adsorbed H2O on Ru(0001) bearing 1.3 preadsorbed 1,1,1,5,5,5-hexafluoroacetylacetonate (hfac) groups per nm², 1.59 nm² cell, hfac: hexafluoroacetylacetonate by rev-vdW-DF2 → shortest adsorbate-to-substrate O–Ru bond distance 2.19 Å, r(O–H) within the adsorbate 0.99 Å